DFT results

We ran r2SCAN on NbO6Sr2Zr (#225) and found that its field gradient Vzz (Sr) is 0.00 ×10²¹ V/m², its field gradient Vzz (Zr) is 0.00 ×10²¹ V/m², its field gradient Vzz (Nb) is 0.00 ×10²¹ V/m², its field gradient Vzz (O) is -1.43 ×10²¹ V/m², its field gradient's asymmetry (O) is 0.00 and its quadrupole coupling size (O) is 0.886 MHz.
We ran r2SCAN on CsPr(SeO4)2 (P-3) and found that its field gradient Vzz (Cs) is 5.64 ×10²¹ V/m², its field gradient's asymmetry (Cs) is 0.00, its quadrupole coupling size (Cs) is 0.467 MHz, its highest NQR line (Cs) is 0.100 MHz, its field gradient Vzz (Se) is -6.14 ×10²¹ V/m² and its field gradient's asymmetry (Se) is 0.00.
When Br2Mg2S (#166) is calculated with r2SCAN+rVV10, the field gradient Vzz (Mg) is 0.045 ×10²¹ V/m², the field gradient's asymmetry (Mg) is 0.01, the quadrupole coupling size (Mg) is 0.217 MHz, the highest NQR line (Mg) is 0.065 MHz, the field gradient Vzz (S) is -1.36 ×10²¹ V/m² and the field gradient's asymmetry (S) is 0.00.
We ran r2SCAN on BaO4Te (#88) and found that its field gradient Vzz (Ba) is -2.15 ×10²¹ V/m², its field gradient's asymmetry (Ba) is 0.00, its quadrupole coupling size (Ba) is 12.3 MHz, its highest NQR line (Ba) is 6.14 MHz, its field gradient Vzz (Te) is 3.09 ×10²¹ V/m² and its field gradient's asymmetry (Te) is 0.00.
We ran r2SCAN+rVV10 on Ca2Rb2Se6U (#12) and found that its field gradient Vzz (Rb) is -4.37 ×10²¹ V/m², its field gradient's asymmetry (Rb) is 0.29, its quadrupole coupling size (Rb) is 14.1 MHz, its highest NQR line (Rb) is 7.15 MHz, its field gradient Vzz (Ca) is 0.66 ×10²¹ V/m² and its field gradient's asymmetry (Ca) is 0.17.
We ran r2SCAN+rVV10 on ClNpO (#166) and found that its field gradient Vzz (O) is 0.75 ×10²¹ V/m², its field gradient's asymmetry (O) is 0.61, its quadrupole coupling size (O) is 0.462 MHz, its highest NQR line (O) is 0.130 MHz, its field gradient Vzz (Cl) is 1.04 ×10²¹ V/m² and its field gradient's asymmetry (Cl) is 0.29.
When SrCaAg4In2 (R-3m) is calculated with r2SCAN, the field gradient Vzz (Sr) is -2.08 ×10²¹ V/m², the field gradient's asymmetry (Sr) is 0.00, the quadrupole coupling size (Sr) is 15.3 MHz, the highest NQR line (Sr) is 2.55 MHz, the field gradient Vzz (Ca) is -0.82 ×10²¹ V/m² and the field gradient's asymmetry (Ca) is 0.00.
When C22H26CdCl2N6O12 (#2) is calculated with r2SCAN+rVV10, the field gradient Vzz (Cd) is -9.13 ×10²¹ V/m², the field gradient's asymmetry (Cd) is 0.67, the field gradient Vzz (Cl) is 0.47 ×10²¹ V/m², the field gradient's asymmetry (Cl) is 0.20, the quadrupole coupling size (Cl) is 0.938 MHz and the highest NQR line (Cl) is 0.472 MHz.
When Cl12CrCu5 (#12) is calculated with r2SCAN+U+rVV10, the field gradient Vzz (Cr) is 3.24 ×10²¹ V/m², the field gradient's asymmetry (Cr) is 0.08, the quadrupole coupling size (Cr) is 11.7 MHz and the highest NQR line (Cr) is 5.87 MHz.
When BiLa2Sn (#63) is calculated with r2SCAN+rVV10, the field gradient Vzz (Sn) is -19.6 ×10²¹ V/m², the field gradient's asymmetry (Sn) is 0.08, the field gradient Vzz (Bi) is -5.83 ×10²¹ V/m², the field gradient's asymmetry (Bi) is 0.20, the quadrupole coupling size (Bi) is 59.5 MHz and the highest NQR line (Bi) is 9.88 MHz.
We ran r2SCAN on GdYCu2O4 (P-3m1) and found that its field gradient Vzz (Gd) is 23.3 ×10²¹ V/m², its field gradient's asymmetry (Gd) is 0.00, its quadrupole coupling size (Gd) is 715 MHz, its highest NQR line (Gd) is 358 MHz, its field gradient Vzz (Y) is 12.5 ×10²¹ V/m² and its field gradient's asymmetry (Y) is 0.00.
We ran r2SCAN+rVV10 on AgBaBr4Cs (#11) and found that its field gradient Vzz (Ba) is -6.55 ×10²¹ V/m², its field gradient's asymmetry (Ba) is 0.94, its quadrupole coupling size (Ba) is 37.4 MHz and its highest NQR line (Ba) is 21.3 MHz.